amorphous Ga-Zn oxide (Ga:Zn = 2:1), O atom (neighbours Ga at 1.81 Å (which has 4 O), Ga at 1.83 Å (4 O), Zn at 2.04 Å (5 O)), defect-free, quenched sample 7, 1 eV broadening, energy scale calibrated to ZnO's measured peak; r²SCAN with a full core hole (remark: such values missed their lab check; a learned potential made the glass); E_onset (O K-edge, σ = 0.25 Mb) 532.43 eV; E_centroid (O K-edge XAS, 528–548 eV) 538.56 eV; O K-edge XANES peak energy (peak 1 of 3) 534.6 eV; hν at the 2nd of 3 O K-edge absorption maxima 536.4 eV; energy of the 3rd of 3 peaks in the O K-edge XAS spectrum 544.6 eV
amorphous Ga-Zn oxide (Ga:Zn = 1:1), O atom (neighbours Ga at 1.85 Å (which has 3 O), Ga at 1.88 Å (4 O), Zn at 1.92 Å (3 O); 2.8 Å from the defect) at an O vacancy (charge 0; the missing O was bonded to 2 Ga and 2 Zn; nearest metals Zn at 1.7 Å, Ga at 1.8 Å, Ga at 1.8 Å, Zn at 2.6 Å and Zn at 3.1 Å), 1 eV broadening, energy scale calibrated to ZnO's measured peak; r²SCAN with a full core hole (remark: such values missed their lab check; a learned potential made the glass); E_onset (O K-edge, σ = 0.25 Mb) 532.43 eV; E_centroid (O K-edge XAS, 528–548 eV) 538.86 eV; O K-edge XANES peak energy (peak 1 of 4) 533.6 eV; hν at the 2nd of 4 O K-edge absorption maxima 537.2 eV; energy of the 3rd of 4 peaks in the O K-edge XAS spectrum 541.7 eV; position of the 4th of 4 absorption peaks at the O K edge 546.2 eV